Computed values

compound; case; theory; remark; result
cubic yttrium(III) oxide; substitutional gold on the yttrium site (AuY), substitutional on Wyckoff letter d (multiplicity 24), surrounded by 6 oxygen atoms averaging 2.28 Å away; DD-RSH-CAM; this charge state isn't settled; "distance between Au and its nearest neighbor O in the -4 charge state 2.47 Å; Δr(Au) from the lattice site, q = -4 1.34 Å"
zircon-type hafnium orthosilicate; substitutional gold on the silicon site (AuSi); DD-RSH-CAM; -; "distance between Au and its nearest neighbor O in the +1 charge state 1.89 Å; Δr(Au) from the lattice site, q = +1 0.90 Å; distance between Au and its nearest neighbor O in the 0 charge state 1.87 Å; Δr(Au) from the lattice site, q = 0 0.44 Å; distance between Au and its nearest neighbor O in the -1 charge state 1.93 Å; Δr(Au) from the lattice site, q = -1 0.01 Å"